Compound & Case & Method & Remark & ΔΔE_TS (covered − clean, each vs. gas phase) [eV] \\
\hline
reaction Ir(Me-amd)(CO)2* → Ir(CO)2* + Me-amd* on Ir(111) precovered with 23.0 B per nm² & 1.61 nm² cell, Me-amd: N,N'-dimethylacetamidinate & optB88-vdW//rev-vdW-DF2 & the same calculation in rev-vdW-DF2 missed its lab check on clean surfaces' barriers; the layer has a lower arrangement that the search missed; the barrier may be far too high, as the path may not begin at the reactant's lowest pose; the search may have missed a lower arrangement of the layer; DFT didn't follow the whole path; it binds differently on the clean surface & 1.14 \\
dissociation of adsorbed Rh(CH2CHCH2)(CO)2 into adsorbed Rh(CH2CHCH2)(CO) and CO on mixed Al/Rh-terminated RhAl(110) precovered with 15.8 aluminum atoms per nm² & supercell area of 1.01 nm² & RPBE//rev-vdW-DF2 & the surface itself rearranges; it binds differently on the clean surface & 1.24 \\
dissociation of adsorbed Si3H8 into adsorbed SiH3SiH2SiH2 and H on CO-precovered Co/Si-terminated CoSi(100) (3.4 CO/nm²) & supercell area of 1.17 nm² & RPBE//rev-vdW-DF2 & the clean surface's value is doubtful; the top lies below the separated reactants or products & 0.94 \\
the reaction Ti(CH3)Cl3* → Ti(CH3)Cl2* + Cl* on Al-terminated Al3Ti(110) precovered with 17.1 H per nm² & 1.4 nm² cell & RPBE//rev-vdW-DF2 & the search may have missed a lower arrangement of the layer; it binds differently on the clean surface & 0.68 \\
reaction Ti(CH3)2Cp2* → Ti(cyclo[CCHCHCHCH])(CH3)2(Cp)* + H* on Si-terminated C54-TiSi2(111) precovered with 7.7 CH3 per nm² & supercell area of 1.82 nm² & rev-vdW-DF2 & this method missed its lab check on clean surfaces' barriers; the surface itself rearranges; the clean surface was searched harder than the layer & 1.83 \\
reaction Mo((CH3)3CN)2Cl2* + B* → Mo((CH3)3CN)2Cl* + BCl* on Mo(110) precovered with 24.0 B per nm² & supercell area of 1.75 nm² & rev-vdW-DF2 & this method missed its lab check on clean surfaces' barriers; the barrier may be far too high, as the path may not begin at the reactant's lowest pose; the search may have missed a lower arrangement of the layer; the clean surface was searched harder than the layer; the clean surface's cell may differ in width & 2.99 \\
reaction ScCp2Cl* → ScCp2* + Cl* on Al/Sc-terminated Al3Sc(111) precovered with 3.4 CH3CH(CH2)CH3 per nm² & supercell area of 2.03 nm² & r²SCAN+rVV10//rev-vdW-DF2 & the same calculation in rev-vdW-DF2 missed its lab check on clean surfaces' barriers; the barrier may be too high, as the path starts above the reactants' lowest state; it binds differently on the clean surface & 2.10 \\
SiHCl3* → SiCl3* + H* on NiSi(111) (Ni/Si-terminated) with 1.9 nm⁻² of preadsorbed acetylacetonate & 1.54 nm² cell, acac: acetylacetonate & optB88-vdW//rev-vdW-DF2 & the same calculation in rev-vdW-DF2 missed its lab check on clean surfaces' barriers; the clean surface's cell may differ in width & 0.00 \\
reaction RuCl4* + H* → RuCl3* + HCl* on Ru/Si-terminated CsCl-type RuSi(110) precovered with 12.3 H per nm² & supercell area of 0.97 nm² & rev-vdW-DF2 & this method missed its lab check on clean surfaces' barriers; the clean surface's value is doubtful & 2.01 \\
dissociation of adsorbed NH3 into NH2* and H* on Ru(10-15) carrying 0.6 p-cymene per nm² & 1.69 nm² cell, cymene: p-cymene & optB88-vdW//rev-vdW-DF2 & the same calculation in rev-vdW-DF2 missed its lab check on clean surfaces' barriers; the barrier may be too high, as the path starts above the reactants' lowest state; the search may have missed a lower arrangement of the layer; the clean surface's cell may differ in width & 0.11 \\
reaction Al(CH3CH(CH2)CH3)3* → Al(CH3CH(CH2)CH3)2* + CH3CH(CH2)CH3* on Al-terminated RuAl(100) precovered with 1.9 (EtCp) per nm² & supercell area of 1.61 nm² & optB88-vdW//rev-vdW-DF2 & the same calculation in rev-vdW-DF2 missed its lab check on clean surfaces' barriers; counts from the reactant's rearranged layer; the top may be too high, as its layer is in a higher form than the reactant's; the search may have missed a lower arrangement of the layer; the clean surface was searched harder than the layer; it binds differently on the clean surface & 0.55 \\
surface reaction H2O(ads) → OH(ads) + H(ads) on Cp-covered Rh(211) (1.7 Cp nm⁻²) & supercell area of 1.78 nm² & r²SCAN+rVV10//rev-vdW-DF2 & the same calculation in rev-vdW-DF2 missed its lab check on clean surfaces' barriers; the search may have missed a lower arrangement of the layer; the slab's lower magnetic state isn't used; the clean surface's cell may differ in width & 0.13 \\
the reaction Co(acac)3* → Co(CH3C(O)CHC(CH2)O)(acac)2* + H* on Si-terminated CoSi2(111) precovered with 16.1 Si per nm² & 1.49 nm² cell, acac: acetylacetonate & rev-vdW-DF2 & this method missed its lab check on clean surfaces' barriers; it binds differently on the clean surface & 0.32 \\
reaction MoF5* + H* → MoF4* + HF* on Si-terminated Mo3Si(110) precovered with 14.8 H per nm² & supercell area of 1.35 nm² & rev-vdW-DF2 & this method missed its lab check on clean surfaces' barriers; the layer rearranges into a higher form than its reference, and a lower one may exist; only an estimate, as no saddle converged & 0.96 \\
reaction AlH3(N(CH3)3)* → AlH2(N(CH3)3)* + H* on Al-terminated θ-CuAl2(001) precovered with 2.2 hfac per nm² & 1.83 nm² cell, hfac: hexafluoroacetylacetonate & optB88-vdW//rev-vdW-DF2 & the same calculation in rev-vdW-DF2 missed its lab check on clean surfaces' barriers; the layer has a lower arrangement that the search missed; counts from the reactant's rearranged layer; the top may be too high, as its layer is in a higher form than the reactant's; the search may have missed a lower arrangement of the layer; the clean surface's cell may differ in width & -0.63 \\
reaction SiHCl3* → SiHCl2* + Cl* on Si-terminated IrSi(011) (axes b < a < c) precovered with 3.8 PF3 per nm² & supercell area of 1.57 nm² & rev-vdW-DF2 & this method missed its lab check on clean surfaces' barriers; a lower path, on which other bonds change too, may exist; the clean surface's value is doubtful & 1.25 \\